Simulation summary

UIr2 (Fd-3m)
functional: r2SCAN
CIE L*: 83
redness (a*): 0.00
yellowness (b*): 3
C*: 3

KThPt$_2$Sb$_2$ (P-3m1)
functional: r2SCAN+rVV10
platinum 5d occupation number per atom: 9.0
centroid of the occupied Pt 5d PDOS (E$_F$ = 0): -3.38 eV
antimony 5s occupation number per atom: 1.6
centroid of the occupied Sb 5s PDOS (E$_F$ = 0): -9.34 eV
antimony 5p occupation number per atom: 3.7
centroid of the occupied Sb 5p PDOS (E$_F$ = 0): -2.62 eV

CrVO$_4$ (C2/m)
functional: r2SCAN+U
chromium 3d occupation number per atom: 4.0
DOS-weighted average of E − E$_{VBM}$ over occupied Cr 3d states: -2.69 eV
vanadium 3d occupation number per atom: 2.9
DOS-weighted average of E − E$_{VBM}$ over occupied V 3d states: -4.65 eV
oxygen 2p occupation number per atom: 4.8
DOS-weighted average of E − E$_{VBM}$ over occupied O 2p states: -3.93 eV

Y$_3$CoAl$_3$ (C2/m)
functional: r2SCAN
V$_{zz}$(Co): 5.76 ×10²¹ V/m²
Co-site field-gradient asymmetry parameter: 0.23
magnitude of the Co quadrupole coupling constant: 58.5 MHz
max. NQR freq. (Co): 12.5 MHz

Sr$_2$Au$_3$In$_4$Ga (P-4m2)
functional: r2SCAN
average net Bader charge per Sr atom: 1.44 e
average net Bader charge per Au atom: -1.19 e
average net Bader charge per In atom: 0.23 e
average net Bader charge per Ga atom: -0.24 e

Sr$_3$GeO (Imma)
functional: HSE06
computed band-gap energy: 0.59 eV

Hf$_3$PN$_6$ (Cmc2$_1$)
functional: r2SCAN
shear modulus: 107 GPa
Young's modulus: 276 GPa
Poisson ratio: 0.29
crystallographic density D$_x$: 9.55 g/cm³
hydrostatic bulk modulus: 220 GPa
A$_U$: 0.75

Cs$_3$AgF$_6$ (I4/mmm)
functional: r2SCAN
shortest Ag–F distance: 1.92 Å
shortest Cs–F distance: 2.90 Å

KGaAl$_2$Br$_8$ (R-3)
functional: r2SCAN+rVV10
energy separation between the two highest valence bands: 0.62 eV

C14H13N3O4S (P-1)
functional: HSE06
computed smallest direct gap: 2.86 eV
computed electronic band gap E$_g$ with SOC included: 2.80 eV

LaAg$_2$Zn$_4$ (I4/mmm)
functional: r2SCAN
R(450 nm): 68 %
R(550 nm): 66 %
R(633 nm): 62 %
R(650 nm): 63 %

LiPb$_2$SbS$_4$ (Imma)
functional: r2SCAN
sulfur 3p occupation number per atom: 4.7
centroid of the occupied S 3p PDOS (E$_F$ = 0): -3.06 eV

AgZnGa$_2$ (C2/c)
functional: r2SCAN
R(450 nm): 76 %
R(550 nm): 78 %
R(633 nm): 78 %
R(650 nm): 78 %

Zr4GaGe (P4/mcc)
functional: r2SCAN
interband ε$_2$ at 3 eV: 12
interband ε$_2$ at 5 eV: 9.2

MgInCl$_3$ (Pnma)
functional: r2SCAN+rVV10
mean Bader basin volume V$_{Bader}$ of Mg: 5.5 Å3
mean Bader basin volume V$_{Bader}$ of In: 27.6 Å3
mean Bader basin volume V$_{Bader}$ of Cl: 29.4 Å3

RbFePdF6 (P312)
functional: r2SCAN+U
N$_v$ at 300 K: 1.1e+21 cm^-3
energy separation to the next valence band of the same spin: 0.00 eV
depth of the opposite-spin valence-band top below the VBM: 0.28 eV